{"formula": "aqueous [GeF5(H2O)]⁻", "case": "octahedral, singlet", "xc": "B3LYP-D4/C-PCM with no outer waters", "length of the shortest Ge–F bond [angstrom]": 1.800, "maximum bond length r_max(Ge–F) [angstrom]": 1.814, "Ge–OH₂ distance [angstrom]": 2.073}